Q: What does PET-OMat-S (machine-learned potential) give for neutral V_Fe (next to 6 Fe, 4 Ti and 4 Zr) in ZrTi₂Fe₃ (P4/mmm) (vs. pure elements, 54 atoms/cell)?
A: The defect formation energy is 1.44 eV.

Task: estimate the optB88-vdW result for AgPS (100) (Pnma) (17.7 Å thick film).
Answer: electron affinity 4.58 eV

Task: estimate the HSEsol result for the (10-10) surface of BaCu2Al (P63/mmc) (11.1 Å film).
Answer: theoretical band gap 0.00 eV

Q: What does rev-vdW-DF2 give for a free-standing 2D crystal of Hf₃TaSe₄Te₄ (Cm) (1 monolayer)?
A: The density of states within about 0.2 eV of the Fermi level is 0.419 states/eV per atom.

Q: What does GGA-PBEsol give for Bi_W (15-fold site) in pentatungsten trisilicide (C2/c) (1 in every 20 substituted)?
A: The density of states within about 0.4 eV of the Fermi level is 0.564 states/eV per atom.

Task: estimate the PET-OMat-S (machine-learned potential) result for neutral Cuᵢ in Ga₄AsSb₃ (P4̄m2) (vs. pure elements, 32 atoms/cell).
Answer: defect formation energy 1.14 eV

Task: estimate the rev-vdW-DF2 result for Mn₂PtNi₉ (Cmmm).
Answer: density of states within about 0.4 eV of the Fermi level 1.344 states/eV per atom, spin polarisation near the Fermi level -17.26 % and largest spin moment on one atom 3.244 μB

Task: estimate the r²SCAN+D3(BJ) result for a free-standing 2D crystal of niobium ditelluride (P6̄m2) (1 monolayer).
Answer: density of states within about 0.2 eV of the Fermi level 0.976 states/eV per atom

Task: estimate the HSE result for Hf_Ta (site 2 of 3) in Ta₂NbW₃ (C2/m) (1 in every 12 substituted).
Answer: substitution energy 1.01 eV

Q: What does PET-MAD-S 1.6 (machine-learned potential) give for InGaAsSb (110) (P222₁) (17.3 Å thick film)?
A: The surface energy is 0.49 J/m2.

Task: estimate the HSE result for the (100) surface of Cs2CdGeTe4 (I-42m) (13.5 Å film).
Answer: electron affinity 3.72 eV

Task: estimate the rev-vdW-DF2 result for a neutral Si-on-Mo antisite in MoSi2C3 (P63mc) (48-atom cell, from the pure elements) (remark: doubtful: it includes the strain energy of another functional's geometry).
Answer: defect formation energy -0.41 eV